{"formula": "InAlN2", "sg": "R3m", "case": "(11-20) surface, 6.6 Å film", "xc": "HSE06@PBE", "computed minimum direct band gap [eV]": 2.158, "lab value": "Al0.5In0.5N (alloy, wurtzite, P63mc): optical gap 2.56 eV (film, sputtered on sapphire, degenerate n-type 10^20-10^21 cm-3, Burstein-Moss shifted)"}
{"formula": "(100) GaB2N3 surface", "sg": "Imm2, orthorhombic", "case": "slab thickness = 8.2 Å", "xc": "PBEsol", "E_vac − E_VBM [eV]": 5.86}
{"formula": "Sn2Ge3Si3", "sg": "P3m1", "case": "In substituting for Ge (site 3 of 3), 1 in 12", "xc": "LDA", "remark": "doubtful: it includes the strain energy of another functional's geometry", "substitution energy E_sub [eV]": 0.70}
{"formula": "HfSnS4", "sg": "P3m1", "case": "neutral S vacancy (site 3 of 4), 24-atom cell, from the pure elements", "xc": "LDA", "remark": "doubtful: it includes the strain energy of another functional's geometry", "ΔE_f [eV]": 4.44}
{"formula": "Al2WMo3", "sg": "P2/m", "xc": "PBEsol", "mean interatomic distance between tungsten and its 8 nearest neighbouring atoms [Å]": 2.715, "mean interatomic distance between aluminum and its 8 nearest neighbouring atoms [Å]": 2.710}
{"formula": "BiSb3Se2Te4", "sg": "Pm, monoclinic", "case": "two-dimensional (2D) nanosheet, layer number N = 1", "xc": "SevenNet-l3i5+D3(BJ) (machine-learned potential)", "ΔH_f [eV/atom]": -0.13}
{"formula": "Ge7C", "sg": "P-43m, cubic", "case": "neutral Ge vacancy defect (Vac_Ge) (next to 4 Ge), in the carbon-rich limit, using a cell of 32 atoms", "xc": "PET-OMat-S (machine-learned potential)", "ΔE_f [eV]": 1.45}
{"formula": "(110) MgO surface", "case": "slab thickness = 7.5 Å", "xc": "PBE+D3", "computed minimum direct band gap [eV]": 1.891, "lab value": "bulk MgO (rock salt, Fm-3m): band gap 7.7 eV"}
{"formula": "(010) Pt2GeSi surface", "sg": "Pmc21, orthorhombic", "case": "slab thickness = 6.1 Å", "xc": "PBEsol", "DOS near E_F (about ±0.2 eV) [states/eV per atom]": 0.535}
{"formula": "(0001) KMo3S3 surface", "sg": "P63/m, hexagonal", "case": "slab thickness = 4.4 Å", "xc": "HSE06", "E_vac − E_VBM [eV]": 4.51}
{"formula": "wurtzite BAs", "case": "neutral B vacancy defect (Vac_B), 36 atoms per supercell", "xc": "LDA", "remark": "doubtful", "M_tot per cell [μB]": 0.002, "largest on-site spin moment [μB]": 0.000}
{"formula": "Ga4Te2SeS", "sg": "Cm, monoclinic", "xc": "HSE06@PBE", "computed VBM–CBM gap [eV]": 1.05}